Calculated properties

When gas-phase abstraction from WO₂Cl₂ by SiCl₃ to form WO₂Cl and SiCl₄ is calculated with r2SCAN-D4//ωB97X-D3(BJ) (remark: the same calculation in ωB97M-V missed its lab check on activation energies; strong spin-orbit coupling is left out), the activation enthalpy at 298 K (from separated reactants, doublet path) is 17.1 kJ/mol.
When B on Se's site in MgZnSe2 (space group P-4m2) (an ordered alloy) is calculated with r2SCAN+rVV10 with HSE06 band edges (remark: a charge may not be stable; the host's gap may be too narrow), the transition level above valence band (-1/-2) is 2.77 eV and the transition level below conduction band (-1/-2) is 0.18 eV.
When the gas-phase ion-pair formation e⁻ + Y(OH)(OEt)2 → Y(OEt)2⁺ + OH⁻ + e⁻ is calculated with r2SCAN-D4//ωB97X-D3(BJ) (remark: not checked against measurements), the thermochemical threshold energy at 0 K is 8.82 eV.
When a single Zn atom adsorbed on Ta(100) is calculated with DFT-PBEsol (remark: the same calculation in r2SCAN+rVV10 missed its lab check on barriers), the hopping diffusion barrier in the easiest direction is 0.666 eV.
We ran DFT-r2SCAN on Ca on Ga's site next to interstitial F in wurtzite GaN (space group P63mc) (charge -1, C1 symmetry) and found that its bond length F-Ga (the shortest at the defect) is 2.013 Å and its net spin moment is 1 μB.
We ran r2SCAN+rVV10//rev-vdW-DF2 on RhCl₃(ads) → RhCl₂(ads) + Cl(ads) over Cl-precovered (5.9 per nm²) Al/Rh-terminated RhAl(110) (in-plane cell area 1.01 nm²) (remark: the same calculation in rev-vdW-DF2 missed its lab check on clean surfaces' barriers; the saddle has no imaginary mode on a rigid slab) and found that its energy of the transition state less that on the clean surface, both relative to the gas is 1.57 eV.
When the complex formed by an O-site vacancy and an O-site vacancy in α-Al₂O₃ (N↑ − N↓ equivalent to 0 μB at q = 0 and 1 μB at q = -1) is calculated with HISS (remark: such values missed their lab check), the emission width at 0 K (hole capture at charge -1) is 0.65 eV.
We ran r2SCAN with HSE06 band edges + a hydrogenic model with r2SCAN's band mass on an Ag interstitial defect in Al₈SbAs₇ (space group F4̄3m) (ordered alloy, under the most favorable growth conditions for the defect, Δμ_Ag = 0 eV relative to the elemental phase) (remark: a lower state may be missing; not checked against measurements) and found that its formation energy with Fermi level at valence band top (charge 0) is 2.48 eV.